compound & symmetry & case & theory & result \\
\hline
ordered Hf$_{0.25}$Zr$_{0.75}$O$_{2}$ & P1 & temperature: 600 K & r²SCAN & lattice thermal conductivity 4.3 W/(m K); isotopically pure lattice thermal conductivity 4.3 W/(m K); lattice thermal conductivity in 100 nm grains 3.5 W/(m K); lattice thermal diffusivity 1.3 mm²/s; isochoric heat capacity 3.38 MJ/(m³ K); heat capacity weighted anharmonic linewidth percent of frequency 4.1 \\
CuAlSeS & Cc & at 600 K & r²SCAN & lattice thermal conductivity (a) 2.6 W/(m K); lattice thermal conductivity (b) 2.4 W/(m K); lattice thermal conductivity (c) 2.8 W/(m K) \\
NiZrF$_{6}$ & R$\bar{3}$ & temperature: 300 K & r²SCAN+U & lattice thermal conductivity (a) 3.4 W/(m K); lattice thermal conductivity (b) 3.4 W/(m K); lattice thermal conductivity (c) 5.0 W/(m K) \\
MgFeGeO$_{4}$ & Imma & temperature: 300 K & r²SCAN+U & lattice thermal conductivity (a) 20 W/(m K); lattice thermal conductivity (b) 22 W/(m K); lattice thermal conductivity (c) 20 W/(m K) \\
AgVAsO$_{6}$ & C2/c & temperature: 300 K & r²SCAN & lattice thermal conductivity 6.3 W/(m K); isotopically pure lattice thermal conductivity 6.3 W/(m K); lattice thermal conductivity in 100 nm grains 4.4 W/(m K); lattice thermal diffusivity 2.3 mm²/s; isochoric heat capacity 2.70 MJ/(m³ K); heat capacity weighted anharmonic linewidth percent of frequency 2.5 \\
sulvanite-type Cu3TaS4 & P-43m & at 600 K & r²SCAN & lattice thermal conductivity 2.2 W/(m K); isotopically pure lattice thermal conductivity 2.2 W/(m K); lattice thermal conductivity in 100 nm grains 1.5 W/(m K); lattice thermal diffusivity 1.1 mm²/s; isochoric heat capacity 1.95 MJ/(m³ K); heat capacity weighted anharmonic linewidth percent of frequency 6.0 \\
delafossite silver ferrite & R$\bar{3}$m & temperature: 600 K & r²SCAN+U & lattice thermal conductivity (a) 7.5 W/(m K); lattice thermal conductivity (b) 7.5 W/(m K); lattice thermal conductivity (c) 11 W/(m K) \\
SrMoSbO$_{6}$ & P$\bar{3}$1c & temperature: 600 K & r²SCAN+U & lattice thermal conductivity (a) 2.1 W/(m K); lattice thermal conductivity (b) 2.1 W/(m K); lattice thermal conductivity (c) 1.2 W/(m K) \\
TlCr$_{3}$S$_{5}$ & C2/m & temperature: 300 K & r²SCAN & lattice thermal conductivity (a) 1.2 W/(m K); lattice thermal conductivity (b) 6.2 W/(m K); lattice thermal conductivity (c) 1.9 W/(m K) \\
AgAlGeTe$_{4}$ & I$\bar{4}$ & temperature: 300 K & r²SCAN+rVV10 & lattice thermal conductivity (a) 2.5 W/(m K); lattice thermal conductivity (b) 2.5 W/(m K); lattice thermal conductivity (c) 2.5 W/(m K) \\
HgCd$_{2}$Te$_{3}$ & Cc & temperature: 300 K & r²SCAN+rVV10 & lattice thermal conductivity 0.86 W/(m K); isotopically pure lattice thermal conductivity 0.86 W/(m K); lattice thermal conductivity in 100 nm grains 0.60 W/(m K); lattice thermal diffusivity 0.73 mm²/s; isochoric heat capacity 1.17 MJ/(m³ K); heat capacity weighted anharmonic linewidth percent of frequency 5.0 \\
NZP-type BaTi$_{4}$(PO$_{4}$)$_{6}$ & - & temperature: 300 K & r²SCAN & lattice thermal conductivity (a) 1.8 W/(m K); lattice thermal conductivity (b) 1.8 W/(m K); lattice thermal conductivity (c) 2.1 W/(m K) \\